First-principles data

- MgPb2SSe2 (010) [#44], 5.9 Å film: LDA ionization potential (IP) 4.68 eV
- CdZn2SSe2 (100) [#119], 4.0 Å film: PBEsol ionization potential (IP) 5.55 eV
- WSTe, neutral W vacancy (12-fold site) in a sheet, 36-atom cell: r2SCAN ionization potential (IP) 4.97 eV
- Mg2La2Sb2N (100) [#139], 9.1 Å film: HSE06 ionization potential (IP) 3.44 eV
- HgZnTe2 [Pmn21], (100) surface, 8.9 Å film: PBEsol ionization potential (IP) 5.05 eV
- Pb2CdS3 (001) [#71], 12.1 Å film: LDA ionization potential (IP) 4.78 eV
- Cs2SiH6 [P-3m1], (11-20) surface, 8.6 Å film: HISS+SOC ionization potential (IP) 4.77 eV
- In4NP3, (11-20) thin film, about 10 Å thick, with Sb for the outermost P: HISS ionization potential (IP) 5.46 eV
- Mo4S5Se2Te, neutral Se vacancy (site 2 of 2) in a sheet, 36-atom cell: r2SCAN (remark: doubtful) ionization potential (IP) 5.41 eV
- ScOI, Br substituting for I (2-fold site) in a sheet, 12.5% Br: HSE06 (remark: doubtful) ionization potential (IP) 6.39 eV
- TbH2O2Cl [P21/m], (010) surface, 3.6 Å film: HLE17 (remark: not the ground state; doubtful: the cells may differ in a second way, such as a distortion that only some of them made, so their differences needn't come from the stated change) ionization potential (IP) 8.29 eV
- NiAs-type MgSe (11-20), 11.5 Å film: PBEsol ionization potential (IP) 5.85 eV
- Ba3ZnN2O (110) [#123], 8.6 Å film: HISS ionization potential (IP) 3.03 eV
- MnSe2O5 [C2/c], (001) surface, 5.1 Å film: HISS ionization potential (IP) 7.00 eV
- Cs2SnCl3Br (100) [#107], 11.0 Å film: r2SCAN ionization potential (IP) 4.90 eV
- CsKAgSb (110) [#40], 5.1 Å film: r2SCAN ionization potential (IP) 2.24 eV